First-principles data

Crystal  Case  Method  Remark  Ga 2p core-level binding energy shift relative to the Ga average in the defect-free film [eV]
InGaZnO4 (amorphous, quench rate = 270 K/ps)  Ga atom (neighbours O at 1.90, 1.92, 1.94, 1.97 and 2.02 Å; nearest metal Ga at 2.83 Å), pristine structure from quench run 6  LAK ΔSCF on r2SCAN geometries  not checked against measurements; a learned potential made the glass  0.16